{"formula": "HfN2Pt3Zr4", "sg": "Fmmm, orthorhombic", "xc": "MACE-MPA-0 (machine-learned potential)", "remark": "doubtful: it relaxed to a cell whose proportions differ from the given one's by over 8%", "bulk modulus [GPa]": 152}
{"formula": "AlGaHgS3Se", "sg": "P1, triclinic", "case": "biaxial ε_∥ = -2%, (010) plane", "xc": "PBEsol", "lowest optical phonon at the zone centre (negative if imaginary) [cm⁻¹]": 52.75, "mean electronic relative permittivity": 7.072, "long-wavelength refractive index (mean over directions)": 2.659}
{"formula": "La2O", "sg": "P63mc", "xc": "PBEsol", "energy of formation [eV/atom]": -1.8}
{"formula": "W4Ti2C3Si3", "sg": "P3m1", "xc": "PBEsol", "bulk modulus [GPa]": 250}
{"formula": "Bi2MgS6", "sg": "C2/m, monoclinic", "xc": "PBEsol", "mean distance from the Bi site to its 5 nearest neighbours [Å]": 2.828}
{"formula": "Pb3SeSn2Te4", "sg": "I4mm, tetragonal", "case": "-1.2% axial strain in the [100] direction", "xc": "HSE06", "theoretical smallest direct gap [eV]": 0.531, "energy relative to the unstrained cell [meV/atom]": 0.789, "uniaxial stress, positive in tension [GPa]": -0.647}
{"formula": "BiLiS2", "sg": "R-3m, rhombohedral", "xc": "DD-r²SCANH", "theoretical smallest direct gap [eV]": 2.209}
{"formula": "CaPtNiGa2", "sg": "I-4m2", "xc": "PBEsol", "energy of formation [eV/atom]": -0.6}